Computed values

crystal  symmetry  functional  result
Ir2FeGa  Fm-3m  r2SCAN meta-GGA  magnetization 0.97 T; spin polarization P at the Fermi energy -69 %
ordered Ba<sub>0.5</sub>Sr<sub>1.5</sub>Ni  C2/m, #12  r2SCAN+rVV10  average Bader charge of Ba 0.68 e; average Bader charge of Sr 0.65 e; average Bader charge of Ni -1.32 e